DFT results

| Compound | Space group | Method | Volume [Å³ per atom] |
|---|---|---|---|
| MgNiAs2O6 | P1 | r2SCAN+U | 12 |
| tetragonal NiZnAl₄ | #141 | r2SCAN meta-GGA | 16 |